Computed values

Formula, System, Method, Remark, Result
"amorphous multicomponent oxide with In, Ga and Zn cations in a mole ratio of 10:1:1", "In atom (bonded to 5 O; 3.48 Å from the defect) at interstitial H (charge +1; as a hydroxyl; nearest metals In at 2.6 Å, In at 2.6 Å, Zn at 2.7 Å, In at 2.8 Å and In at 3.3 Å)", r²SCAN, "such values missed their lab check, which had only other elements; a learned potential made the glass", C_Q (e²qQ/h) of ¹¹⁵In 280 MHz; quadrupolar asymmetry parameter ηQ 0.57
a-InGaO (In:Ga = 1:1), "In atom (bonded to 6 O; 3.36 Å from the defect) at interstitial H (charge +1; as a hydroxyl; nearest metals In at 2.6 Å, In at 2.6 Å, In at 3.0 Å, In at 3.4 Å and In at 3.4 Å)", r²SCAN, "such values missed their lab check, which had only other elements; a learned potential made the glass; the sign means little, as η is near 1", C_Q (e²qQ/h) of ¹¹⁵In 143 MHz; quadrupolar asymmetry parameter ηQ 1
a-InGaO (In:Ga = 1:2), "In atom (bonded to 6 O; 3.65 Å from the defect) at interstitial H (charge +1; as a hydroxyl; nearest metals Ga at 2.4 Å, Ga at 2.4 Å, Ga at 3.0 Å, Ga at 3.1 Å and In at 3.4 Å)", LAK on r2SCAN geometries, "such values missed their lab check, which had only other elements; a learned potential made the glass; the sign means little, as η is near 1", C_Q (e²qQ/h) of ¹¹⁵In -224 MHz
a-InZnO (In:Zn = 2:1), "In atom (bonded to 6 O; 3.07 Å from the defect) at an O vacancy with one H 4.4 Å away (charge -1; as H on metal; the missing O was bonded to 2 In and 2 Zn; the metals nearest to the vacant site are In at 1.8 Å, In at 2.0 Å, Zn at 2.2 Å, Zn at 3.2 Å and In at 3.5 Å)", HSE06 on r2SCAN geometries, "such values missed their lab check, which had only other elements; a learned potential made the glass; the structure isn't a minimum in HSE06; it may ionize in a larger cell; metals trap two of the electrons, and in HSE06 such forms are almost never as stable as charge +1", C_Q (e²qQ/h) of ¹¹⁵In 118 MHz
"amorphous multicomponent oxide with In, Ga and Zn cations in a mole ratio of 3:2:1", "In atom (bonded to 6 O; 3.16 Å from the defect) at an O vacancy (charge 0; the missing O was bonded to 1 Ga and 3 Zn; nearest metals Zn at 1.6 Å, Ga at 1.7 Å, Zn at 2.3 Å, Zn at 2.5 Å and In at 3.2 Å)", LAK on r2SCAN geometries, "such values missed their lab check, which had only other elements; a learned potential made the glass", C_Q (e²qQ/h) of ¹¹⁵In 193 MHz
a-InZnO (In:Zn = 5:1), "In atom (bonded to 5 O; 2.83 Å from the defect) at interstitial H (charge -1; as a hydroxyl; nearest metals In at 2.6 Å, In at 2.8 Å, In at 2.8 Å, In at 2.8 Å and In at 2.8 Å)", HSE06 on r2SCAN geometries, "such values missed their lab check, which had only other elements; a learned potential made the glass; it may ionize in a larger cell; metals trap two of the electrons, and in HSE06 such forms are almost never as stable as charge +1; includes a lasting rearrangement of the glass; the sign means little, as η is near 1", C_Q (e²qQ/h) of ¹¹⁵In -160 MHz
amorphous In-Ga-Zn oxide (In:Ga:Zn = 4:1:1), "In atom (with a share of the trapped electrons; neighbours O at 2.06, 2.10, 2.15 and 2.35 Å; nearest metal In at 2.97 Å; 1.94 Å from the defect) at an O vacancy (charge 0; the missing O was bonded to 4 In; nearest metals In at 1.6 Å, In at 1.9 Å, In at 2.0 Å, In at 2.7 Å and In at 3.6 Å)", LAK on r2SCAN geometries, "such values missed their lab check, which had only other elements; a learned potential made the glass", C_Q (e²qQ/h) of ¹¹⁵In 119 MHz; quadrupolar asymmetry parameter ηQ 0.46
"amorphous multicomponent oxide with In, Ga and Zn cations in a mole ratio of 3:1:1", "In atom (bonded to 5 O at 2.04 to 2.20 Å), undefected host, quenched structure no. 6", LAK on r2SCAN geometries, "such values missed their lab check, which had only other elements; a learned potential made the glass", C_Q (e²qQ/h) of ¹¹⁵In 318 MHz
a-InZnO (In:Zn = 1:2), "In atom (bonded to 4 O; 3.59 Å from the defect) at an O vacancy holding two H (charge 0; as two H on metals; the missing O was bonded to 1 In and 3 Zn; nearest metals Zn at 1.8 Å, In at 1.8 Å, Zn at 2.2 Å, Zn at 2.7 Å and In at 3.2 Å)", r²SCAN, "such values missed their lab check, which had only other elements; a learned potential made the glass", C_Q (e²qQ/h) of ¹¹⁵In -230 MHz; quadrupolar asymmetry parameter ηQ 0.48
a-InGaO (In:Ga = 2:1), "In atom (bonded to 6 O; 2.61 Å from the defect) at interstitial H (charge -1; as a hydroxyl; nearest metals In at 2.6 Å, In at 2.6 Å, In at 2.6 Å, Ga at 2.8 Å and In at 2.9 Å)", LAK on r2SCAN geometries, "such values missed their lab check, which had only other elements; a learned potential made the glass; it may ionize in a larger cell; metals trap two of the electrons, and in HSE06 such forms are almost never as stable as charge +1; the sign means little, as η is near 1", C_Q (e²qQ/h) of ¹¹⁵In -177 MHz
amorphous In-Ga oxide (In:Ga = 3:1), "In atom (bonded to 6 O; 2.76 Å from the defect) at an O vacancy (charge +2; the missing O was bonded to 4 In; nearest metals In at 2.5 Å, In at 2.6 Å, In at 2.7 Å, In at 2.8 Å and Ga at 2.9 Å)", HSE06 on r2SCAN geometries, "such values missed their lab check, which had only other elements; a learned potential made the glass; the sign means little, as η is near 1", C_Q (e²qQ/h) of ¹¹⁵In 285 MHz